Calculated properties

- Ruddlesden-Popper-type Sr3Ti2O7, (001) film at +3% biaxial strain, space group Cmc21, the ideal Ruddlesden-Popper cell's axes a ≤ b: PBEsol on r2SCAN+rVV10 geometries (remark: this method missed its lab check) optical dielectric constant along the a axis 5.12, b-axis optical permittivity 5.12, high-frequency dielectric constant along c 5.16
- gaseous AlCl3(AsH3), name: (arsine)trichloroaluminium: ωB97M-V//ωB97X-D3(BJ) (remark: not checked against measurements; DFT may falsely share the charge between the ion's pieces) adiabatic IE to a weakly bound cationic complex of fragments 9.73 eV
- a-SiO2 after densification, one NH3 molecule, at one supercell's bottleneck, ringed by 6 Si and 6 O atoms and centred 2.05 Å from the nearest atom of the empty host, with a closest H–O contact of 1.70 Å: rev-vdW-DF2 on r2SCAN+rVV10 geometries (remark: not checked against measurements; the glass is a bond-switching model; a lower path may be missing) overall permeation barrier along the optimal minimum-energy path (MEP) through the glass, referenced to the isolated gas species 1.76 eV, migration barrier from the lowest-energy site to the highest saddle point on the most favorable path through the glass 2.20 eV
- initially clean AlN(10-10) with 4.3 nm⁻² of N replaced, each by 3 F, removal of one surface atom as AlF3(g), surface unit cell of 0.93 nm²: rev-vdW-DF2//r2SCAN+rVV10 (remark: not checked against measurements; a rebuilt layer, which a real surface needn't reach; an upper bound) energy cost of removal at the easiest site found, with any ligands abstracted from the surface 3.38 eV
- a-Si3N4 with 4.3 NH2/nm² and 4.3 NH/nm², reaction N-H* + HfCp(OMe)3 → N-Hf(OMe)3* + CpH (HfCp(OMe)3 = (cyclopentadienyl)trimethoxohafnium), 10 Pa gas pressure, 1.16 nm² cell: transition-state theory on ωB97M-V//r2SCAN+rVV10 (remark: r2SCAN+rVV10 missed its lab check on sticking probabilities; its edge-sharing tetrahedra may be unusually reactive; one patch of a glass that a learned potential made; the slab has a lower form; with estimated vibrations) log10 of the net rate per site in s⁻¹ at 150 °C, ignoring competing reactions -6.6, log10 of the net rate per site in s⁻¹ at 250 °C, ignoring competing reactions -6.4, log10 of the net rate per site in s⁻¹ at 350 °C, ignoring competing reactions -6.2, log10 of the net rate per site in s⁻¹ at 450 °C, ignoring competing reactions -6.1
- clean (100) facet of MgO, etch step Cl2(g) → Cl (on 1 Mg) + Cl (on 1 O) (Cl2 breaking its Cl-Cl bond), 1.41 nm² supercell: r2SCAN+rVV10 (remark: charges from the smooth valence density) partial charge (Bader) on the reacting magnesium at the transition state 1.67 e, partial charge (Bader) on the reacting oxygen at the transition state -1.12 e
- single gas-phase pair of neutral Ne and Ti atoms, lowest state found, E(AB) − E(A) − E(B): scalar-relativistic ωB97M-V (remark: not checked against measurements) interaction energy at a separation of 0.4 Å 985.0 eV, interaction energy at a separation of 0.45 Å 714.5 eV, interaction energy at a separation of 0.5 Å 516.6 eV, interaction energy at a separation of 0.6 Å 282.0 eV, interaction energy at a separation of 0.7 Å 165.7 eV, interaction energy at a separation of 0.8 Å 104.3 eV
- amorphous Al2O3 with 7.2 OH/nm², reaction MoCl5 → MoCl4* + Cl* at a full inhibitor layer of hexanethiol (bound by HexSH + OH* → C6H13S* + H2O; 4.5 per nm²), 1.11 nm² surface unit cell: rev-vdW-DF2//r2SCAN+rVV10 (remark: not checked against measurements; a higher saddle may lie on the way; a surface atom is drawn up, over an unknown barrier; an unconfirmed saddle; one patch of a glass that a learned potential made; the slab has a lower form) saddle-point energy relative to the isolated reactants 1.29 eV, activation barrier from the adsorbed state 1.78 eV, ΔETS, inhibited minus uninhibited surface, each at its best site 2.70 eV